Calculated properties

LDA predicts that the Mo(Hf)^{0} defect (8-fold site) in Hf4MoPd3 (space group P4/mmm) (32 atoms/cell) has an average DOS within approximately ±0.4 eV of the Fermi level of 0.866 states/eV per atom. r²SCAN+rVV10 predicts that Sr2Cu3NiAs4 (space group P-4m2) has an average DOS within approximately ±0.4 eV of the Fermi level of 0.408 states/eV per atom. HSE06 gives La3YSb4 (space group Cmmm) an average DOS within approximately ±0.4 eV of the Fermi level of 0.088 states/eV per atom. r2SCAN gives ZrVCo4 (space group F-43m) an average DOS within approximately ±0.4 eV of the Fermi level of 1.023 states/eV per atom, a spin polarisation near the Fermi level of -23.05 % and a maximum local spin moment of 1.720 Bohr magnetons.